Simulation summary

## bond scission in SiH3SiH2SiH2* to give SiH2SiH2* and SiH3* on NiSi(010) with a mixed Ni–Si termination (axis convention b < a < c)
harmonic transition-state theory on rev-vdW-DF2 results
remark: this method missed its lab check on barriers; an adsorbate has partly split
log10 k_f(200 °C) in s⁻¹: 7.4
log10 k_f(300 °C) in s⁻¹: 8.4
log10 k_f(400 °C) in s⁻¹: 9.0

## Ru(0001) + 1/4 ML O (hcp hollows, 2×2), band of the skeletal bend at C bonded to two C and three Ru (one mode per cell) at the reacting site after the step RuCp2 → C10H9Ru* + H* (RuCp2 dissociates at a C-H bond of a ring), in-plane cell area of 1.0 nm²
r²SCAN+rVV10 results
remark: the product may have lower forms
contribution of the assigned motion to the band: 36 %

## reactant complex of the gas-phase abstraction Cu(P(CH3)3)(acac) + NH2 → Cu(P(CH2)(CH3)2)(acac) + NH3, doublet; acac: acetylacetonate
PBE0-D3(BJ)//ωB97X-D3(BJ) results
remark: not checked against measurements
ΔH(298 K) relative to separated reactants: -109.6 kJ/mol

## the gas-phase protolysis Ta(NH2)3Br2 + NH3 → Ta(NH2)4Br + HBr
ωB97M-V//ωB97X-D3(BJ) results
remark: this method missed its lab check on transition metals' reaction enthalpies
Δ_rH(298 K): 62.7 kJ/mol
reaction Gibbs free energy (T = 100 °C, p = 1 bar): 62.0 kJ/mol
reaction Gibbs free energy (T = 200 °C, p = 1 bar): 61.5 kJ/mol
reaction Gibbs free energy (T = 300 °C, p = 1 bar): 60.9 kJ/mol
reaction Gibbs free energy (T = 400 °C, p = 1 bar): 60.0 kJ/mol

## layer of atomic O on the Si-terminated C49-TiSi2(021) surface, axes a < c < b, 4.9 O atoms/nm²
r²SCAN+rVV10 on rescaled rev-vdW-DF2 geometries results
remark: the same calculation in rev-vdW-DF2 missed its lab check on pure metals; the real surface would probably be partly covered by its own adatoms
mean E_ads per O from H2O(g) with release of H2(g), negative for exothermic adsorption: -1.36 eV

## layered hexagonal (held flat) Al0.67Sc0.33N with As on 8.33% of the anion sites, stress-free, one quasi-random Al32Sc16N44As4 cell
r²SCAN+rVV10 results
remark: not checked against measurements
lattice constant a: 3.507 Å
unit-cell edge c: 4.391 Å

## V_Si close to the interface between nitrided SiO2 and the polar faces of 4H-SiC, 5.8 Å into the 4H-SiC from interface 1, the Si face, (0001), of 4H-SiC against nitrided SiO2, at a site bonded to 4 C
DFT-HSE06 results
remark: one site in one model; one charge is only metastable; this method missed its lab check
Fermi level above the 4H-SiC VBM at which charge states -2 and -3 have equal formation energy: 3.45 eV
-2/-3 defect level measured down from the conduction-band bottom of 4H-SiC: -0.32 eV
thermodynamic charge-state transition energy (-2/-3) measured from the valence band top of amorphous SiO2: 5.95 eV
(-2/-3) charge transition level below the CBM of amorphous SiO2: 1.53 eV

## bare (110) surface of rutile SnO2, band of the symmetric Mo-O stretch of O bonded to Mo and two Sn (one mode per cell) at the reacting site after the step MoO2Cl2 → MoO2Cl* + Cl*, in-plane cell area of 1.3 nm²
rev-vdW-DF2 results
remark: the product may have lower forms
⟨d⟩ of the stretching bonds: 1.950 Å

## β-Si3N4, H-H pair (H_{i}–H_{i}), total magnetic moment 1 μB for q = -1 and 0 μB for q = -2, metastable configuration at q = -2
DFT-HSE06 results
remark: one charge is never the lowest (negative U); the pair isn't bound at some charges
configuration-coordinate difference ΔQ between the q = -1 and q = -2 equilibrium geometries: 2.58 amu^½ Å
largest atomic displacement between the -1 and -2 charge states: 0.27 Å

## zircon (ZrSiO4), oxygen divacancy (v_{O}–v_{O}), charge +1, spin 1/2, about C2v symmetry, nucleus: O with 1 Si at 1.65 Å and 2 Zr at 2.15 to 2.29 Å, 1.65 Å from the atom with the most spin, mean of 2 alike
DFT-HSE06 results
principal component of A(¹⁷O) with the smallest absolute value: 2.33 MHz
¹⁷O principal hyperfine coupling constant (middle by magnitude): 2.90 MHz
¹⁷O HFC principal value A_ii (greatest in magnitude): -11.2 MHz
core-polarization contribution to the ¹⁷O isotropic hyperfine coupling constant: 3.50 MHz

## Al2 Sc1 in Fd-3m, free-standing wire, 1.19 nm across and running along [110],, wire stoichiometry Al22Sc11, 33 atoms in the 1D unit cell
DFT-r2SCAN results
remark: this method missed its lab check on elements' work functions; magnetic here, unlike the bulk, perhaps spuriously
WF: 3.91 eV

## amorphous oxide with a metal composition of In:Ga:Zn = 2:1:2, Ga atom (neighbours O at 1.89, 1.92, 1.92 and 1.98 Å; H at 1.75 Å; nearest metal Ga at 2.98 Å; 1.75 Å from the defect) at interstitial H (charge -1; as H on metal; nearest metals Ga at 1.7 Å, In at 1.8 Å, Zn at 3.0 Å, In at 3.0 Å and Zn at 3.1 Å)
DFT-r2SCAN results
remark: not checked against measurements; a learned potential made the glass; usually not the lowest form at this charge; includes a lasting rearrangement of the glass; without the cell's charged background, about 0.2 eV higher per unit of positive charge; with the core hole its sign may differ
initial-state ΔBE(Ga 1s) vs. the Ga mean in the defect-free film: 0.13 eV
initial-state contribution to the Ga 1s binding energy shift, referenced to the same atom with no defect present: 0.19 eV